{"formula": "Ti2ZnGe", "sg": "I4/mmm", "xc": "GGA-PBEsol", "min. optical phonon freq. at Γ (imag. as negative) [1/cm]": 171.0, "300 K lattice-scattering resistivity in the basal plane [uOhm cm]": 17.79, "phonon-limited resistivity along the c axis at 300 K [uOhm cm]": 41.27, "total EPC strength λ": 0.368, "300 K electron mean free path [nm]": 5.698}
{"formula": "Au3Cu intermetallic", "sg": "Pm-3m, #221", "case": "shear strain of +1.2% between the [110] and [001] directions", "xc": "PET-OMat-S (machine-learned potential)", "min. optical phonon freq. at Γ (imag. as negative) [1/cm]": 73.16}
{"formula": "BiTeF", "sg": "P3m1, #156", "xc": "HSE06+D3", "min. optical phonon freq. at Γ (imag. as negative) [1/cm]": 77.34}
{"formula": "antiperovskite Sr3PbO", "sg": "Pm-3m, #221", "case": "-2% equibiaxial strain in (110)", "xc": "vdW-DF2", "min. optical phonon freq. at Γ (imag. as negative) [1/cm]": 58.72}